- KP (space group No. 19), (011) surface plane, K termination above K and K, from the bulk band edges: HSE06 hybrid DFT electron affinity χ 0.23 eV
- Gd2GeI2 (space group No. 164): r2SCAN+rVV10 layer exfoliation energy 13.6 meV/Å^2, exfoliation energy 43 meV per atom, exfoliation energy from a more stable stacking 14.0 meV/Å^2, monolayer ionization potential 4.84 eV
- δ-UO3, native U interstitial (U_i), chemical potentials set by the host's decomposition products: r2SCAN with HSE06 band edges (remark: further charges may be stable; The perfect crystal gains by a distortion that a defect or a carrier set off in another calculation, so it is probably unstable at 0 K, and these numbers are for the undistorted form) charge-state +6 formation energy (EF at the VB maximum) -8.42 eV, charge-state +5 formation energy (EF at the VB maximum) -6.87 eV, charge-state +4 formation energy (EF at the VB maximum) -4.88 eV, charge-state +3 formation energy (EF at the VB maximum) -3.15 eV
- Gd4Zr3O12 (space group P-1), (1-20) surface, ending in O over O and 2 O: r2SCAN meta-GGA shift of the outer O atoms toward the vacuum, relative to the slab midplane -0.37 angstrom
- La2Ni2Zn (space group No. 71), (101) surface plane, half a layer of Zn termination above La: r2SCAN meta-GGA surface energy γ 1.07 J m-2
- CaTi5O11 (space group No. 62), (100) surface plane, 2 O termination above 2 Ti and 3 O, from the bulk band edges: HSE06 hybrid DFT ionization potential (IP) 7.37 eV
- Mg2SiSe4 (space group Pnma), (121) surface, ending in Se over 2 Se: r2SCAN meta-GGA height of occupied surface states above the valence-band maximum (VBM) 0.27 eV, onset of empty surface states below the bulk CB edge 0.13 eV, azimuthally averaged tensile surface stress 0.6 N/m
- Ba2ZnN2 (space group No. 139), C-for-N substitution (C_N), under the most favorable growth conditions for the defect: r2SCAN with HSE06 band edges charge-state +1 formation energy (EF at the VB maximum) 2.94 eV, charge-state 0 formation energy (EF at the VB maximum) 3.46 eV, charge-state -1 formation energy (EF at the VB maximum) 4.39 eV
- Mg3MoN4 (space group No. 31), Dy-for-Mg substitution (Dy_Mg), 2a position, fractional coordinates 0, 0.16, 0, equilibrated with the crystal's decomposition phases: r2SCAN with HSE06 band edges (remark: further charges may be stable) charge-state +1 formation energy (EF at the VB maximum) -1.57 eV, charge-state 0 formation energy (EF at the VB maximum) 1.57 eV
- Sr2CuGaO3S (space group No. 129), (101) surface plane, O termination above Ga, from the bulk band edges: HSE06 hybrid DFT ionization potential (IP) 4.49 eV
- Ca2BiGaO6 (space group No. 14), Tm-for-Ca substitution (Tm_Ca), chemical potentials set by the host's decomposition products: r2SCAN with HSE06 band edges (remark: further charges may be stable) formation energy with the Fermi level at midgap -0.21 eV
- Mn2VGa (space group No. 225), (100) surface plane, VGa termination above 2 Mn and, on the other side, 2 Mn termination above VGa: r2SCAN meta-GGA surface energy γ̄ (mean of top and bottom surfaces) 1.77 J m-2, directionally averaged mean tensile surface stress f 1.9 N/m